Task: estimate the HSE result for an O vacancy with added 2 H near the interface of amorphous SiO2 on amorphous InGaZnO4 (model 2) (5.7 Å into the amorphous SiO2 from interface 2) (remark: one site in one model; includes a wider rearrangement of the stack; not checked against measurements).
Answer: binding energy (positive if bound) relative to 2 separate atoms of interstitial H 5.0 Å into the amorphous SiO2 (Fermi level at the CBM of amorphous InGaZnO4) 1.24 eV